Simulation summary

Al3In2As4Sb (R3m) | PET-MAD-S 1.6 (machine-learned potential) | cell volume per atom 26.3 Å³ per atom
SnTiSe (P3m1) | DFT-r2SCAN | cell volume per atom 21.8 Å³ per atom